Computed values

| compound | symmetry | case | experiment | theory | remark | result |
|---|---|---|---|---|---|---|
| (NH4)2NaInF6 | Fm-3m | - | - | r²SCAN+rVV10 | - | magnetic moment per atom 0.00 μ_B/atom |
| AgGaSnSe4 | I-4 | - | AgGaSnSe4 (tetragonal): band gap 1.7 eV | DFT-HSE06 | - | theoretical E_gap 1.83 eV |
| ZrOS | P213 | - | - | r²SCAN+rVV10 | - | modulus of rigidity 59 GPa; Young's modulus of elasticity 157 GPa |
| pyrochlore bismuth zirconate | - | - | - | DFT-r2SCAN | - | formation energy per atom -2.55 eV/atom |
| tetraphosphorus hexasulfide (P4S6) | P2_1/c | - | - | r²SCAN+rVV10 | - | incompressibility 12 GPa |
| LuAgSn | P-62m | (11-21) surface | - | BEEF-vdW, on RPBE's structures | - | E_ads(O) from BEEF-vdW -2.44 eV; BEEF-vdW-computed energy of adsorption for OOH 1.85 eV; difference in adsorption energies (O minus OOH) at the BEEF-vdW level -4.29 eV |
| Tl8ZrTi7W8O40F8 | Cm | (010) surface | - | DFT-r2SCAN | perhaps lowered by a distortion | specific surface energy 0.71 J/m^2 |
| InBi | F-43m | (110) surface | - | RPBE | on (110), C nearest to In, O to Bi and In | DFT-RPBE energy of side-by-side CO2 dissociation products 1.78 eV |
| Sc30NS42 | Pm | spin polarisation off | - | DFT-r2SCAN | - | calculated density 3.20 g/cm³; cohesive energy (E_coh) 5.52 eV/atom; total density of states (TDOS) at EF 0.131 per eV per atom |
| ZrMnIr (001) | Imma | - | - | DFT-r2SCAN | on the Zr side of (001), with the saddle 0.94 eV below the gas | r2SCAN activation energy for H2O dissociation from the gas phase 0.00 eV |
| Pr3Au5In | Amm2 | - | - | DFT-r2SCAN | - | formation energy per atom -0.83 eV/atom |
| Sr8V6O19 | Pmmm | - | - | DFT-HSE06 | - | theoretical E_gap 0.00 eV |